r2SCAN+rVV10 run on a-InGaZnO4 terminated by OH at an areal density of 6.9 nm⁻², band of the symmetric C-H stretch of CH3 bonded to C (3 modes per cell) at the reacting site before the step O-SiH2(NHtBu)* + H2O → O-SiH2(OH)* + tBuNH2 (earlier: SiH2(NHtBu)2 binds at O-H and loses NHtBu as tBuNH2), 1.2 nm² cell (remark: not checked against measurements; one small patch, and a learned potential made the glass) finished: surface-normal component of the infrared intensity per cell = 11 km/mol
PBEsol run on (101)-oriented alpha-cristobalite SiO2 with 4.9 Q3 Si-OH surface sites per nm², band of the O-H stretch of weakly hydrogen-bonded OH bonded to Si (the higher in wavenumber of 2 such; one mode per cell) at the reacting site after the step Hf-O-H* + AlMe3 → Hf-O-AlMe2* + CH4 (earlier: HfCl4 binds at O-H and loses Cl as HCl, then H2O replaces the grafted group's Cl with OH, releasing HCl (three times)), 1.6 nm² cell (remark: not checked against measurements; the product may have lower forms) finished: surface-normal component of the infrared intensity per cell = 12 km/mol
PBEsol run on (2×1)-reconstructed Si(100) surface with each dimer atom capped by a single H, band of the rock of CH3 bonded to Si (mixed with the antisymmetric Si-C stretch of CH3 bonded to Si; the 3rd highest in wavenumber of 3 such; 2 modes per cell) at the reacting site after the step Si-H* + SiMe3Cl → Si-SiMe3* + HCl, 1.2 nm² cell (remark: not checked against measurements; the product may have lower forms; rough, from few k-points) finished: infrared intensity per cell, sum of the two in-plane polarizations = 9.7 km/mol
rev-vdW-DF2 run on bare Ru(0001), band of the bend of CH bonded to two C and Ru (the 5th highest in wavenumber of 7 such; one mode per cell) at the reacting site after the step C5H5* → C5H4* + H* (earlier: Cp is adsorbed alone), 1.0 nm² cell (remark: not checked against measurements; the product may have lower forms) finished: surface-normal component of the infrared intensity per cell = 0.0 km/mol
rev-vdW-DF2 run on hydroxylated monoclinic HfO2(-111), with 2.3 terminal OH and 2.3 bridging OH per nm², band of the Hf-O stretch of O bonded to Hf and Mo (mixed with the skeletal bend at Mo bonded to four F and three O; symmetric Mo-F stretch of F bonded to Hf and Mo; one mode per cell) at the reacting site after the step O-MoF5* + H2O → O-MoF4(OH)* + HF (earlier: MoF6 binds at O-H and loses F as HF), 1.3 nm² cell (remark: not checked against measurements; other bonds also changed, which the equation doesn't show; the product may have lower forms; less sure, as it couples to atoms that were held) finished: surface-normal component of the infrared intensity per cell = 26 km/mol
PBEsol run on hydroxylated hexagonal La2O3(0001) with 10.0 × 10¹⁴ OH per cm², band of the antisymmetric La-O stretch of O bonded to Hf and three La (mixed with the Hf-O stretch of OH bonded to Hf and two La; skeletal bend at La bonded to eight O; one mode per cell) at the reacting site after the step O-H* + HfCl4 → O-HfCl3* + HCl, 1.2 nm² cell (remark: not checked against measurements; one of several forms of this termination; the product may have lower forms; rough, from few k-points) finished: infrared intensity per cell, sum of the two in-plane polarizations = 53 km/mol
PBEsol run on β-Si3N4(0001) with NH2 and NH coverages of 6.0 and 6.0 nm⁻², band of the antisymmetric N-H stretch of NH2 bonded to Mo (mixed with the antisymmetric N-H stretch of weakly hydrogen-bonded NH2 bonded to Si; one mode per cell) at the reacting site after the step N-MoF5* + NH3 → N-MoF4(NH2)* + HF (earlier: MoF6 binds at N-H and loses F as HF; one surface proton had also moved), 1.5 nm² cell (remark: not checked against measurements; the product may have lower forms) finished: surface-normal component of the infrared intensity per cell = 11 km/mol
PBEsol run on bare Mo(110), band of the C-H stretch of CH bonded to two C and two Mo (the higher in wavenumber of 2 such; one mode per cell) at the reacting site after the step C5H5* → C5H4* + H* (earlier: Cp is adsorbed alone), 1.1 nm² cell (remark: not checked against measurements; the product may have lower forms) finished: surface-normal component of the infrared intensity per cell = 0.0 km/mol